Calculated properties

[r2SCAN meta-GGA] CrZrTaC3 [Imm2]: E_f = -0.5 eV per atom
[AM05] As2Bi3Ca3PS2Se [P1, #1] (remark: doubtful: it includes the strain energy of another functional's geometry): E_f = -0.9 eV per atom
[OFR2] La5Sb6Y [C2/m, #12] (remark: doubtful: it includes the strain energy of another functional's geometry): E_f = -1.4 eV per atom
[r2SCAN meta-GGA] tetragonal scheelite BiO4V: E_f = -2.1 eV per atom
[r²SCAN+rVV10] Li3BrI2 [Imm2]: E_f = -1.7 eV per atom
[r²SCAN+rVV10] AlO4W [Cmmm, #65]: E_f = -2.7 eV per atom
[DFT (PBEsol)] B3GaP4 [Amm2, #38]: E_f = -0.1 eV per atom
[RPA@PBEsol] CoFeNiRu [Fmmm, #69] (remark: doubtful: it includes the strain energy of another functional's geometry): E_f = 0.1 eV per atom
[DFT (PBEsol)] AgCs3F4 [Immm, #71]: E_f = -2.2 eV per atom
[DFT (PBEsol)] AuSbSn3 [P2_1/c, #14]: E_f = 0.0 eV per atom
[DFT-LDA] AlBa2 [C2/m, #12] (remark: doubtful: it includes the strain energy of another functional's geometry): E_f = -0.1 eV per atom
[DFT (PBEsol)] GeNiTi [Pnma, #62]: E_f = -0.7 eV per atom
[r²SCAN+SOC] HfSiTi [Pnma, #62] (remark: doubtful: it includes the strain energy of another functional's geometry): E_f = -0.8 eV per atom
[r2SCAN meta-GGA] Hf2PSe2 [R-3m, #166] (remark: doubtful: it includes the strain energy of another functional's geometry): E_f = -1.5 eV per atom
[HSE06 hybrid DFT] Br4Cl2H2KRb7 [Cm, #8]: E_f = -1.5 eV per atom
[SOGGA] Mn2Pt5Zn [Pbam] (remark: doubtful: it includes the strain energy of another functional's geometry): E_f = -0.4 eV per atom
[r²SCAN+SOC] GeHfTa [P4/nmm, #129] (remark: doubtful: it includes the strain energy of another functional's geometry): E_f = -0.6 eV per atom
[r2SCAN meta-GGA] C2N2S3Sc8Se [C2/m, #12]: E_f = -1.8 eV per atom
[PET-OMAD-S (machine-learned potential)] Al3Ca2Pd [P6_3/mmc, #194]: E_f = -0.6 eV per atom
[SevenNet-0+D3(BJ) (machine-learned potential)] Rb3SeTe2 [P3, #143] (remark: doubtful: it relaxed to a cell whose proportions differ from the given one's by over 8%): E_f = -0.9 eV per atom
[rSCAN] BGa3N4 [P-43m, #215] (remark: doubtful: it includes the strain energy of another functional's geometry): E_f = -0.6 eV per atom
[HSE06 hybrid DFT] La2PTe [R3m, #160] (remark: doubtful: it includes the strain energy of another functional's geometry): E_f = -1.8 eV per atom
[PBEsol+D3(BJ)] Ca2NF [Fd-3m] (remark: doubtful: it includes the strain energy of another functional's geometry): E_f = -2.4 eV per atom
[DFT-LDA] CaZnGa3 [I-4m2] (remark: doubtful: it includes the strain energy of another functional's geometry): E_f = -0.4 eV per atom